Computed values

PET-OMat-S (machine-learned potential) predicts that orthorhombic TaNi3 (-3.6% uniaxial deformation along [010]) has an energy relative to the unstrained structure of 17.64 meV/atom and a uniaxial stress (tension positive) of -13.29 GPa.
PET-OMAD-S (machine-learned potential) gives hexagonal YPdAl ((11-20)-plane biaxial strain: -1%) an energy relative to the unstrained structure of 1.584 meV/atom and a ⟨σ_∥⟩ (tension positive) of -1.229 GPa.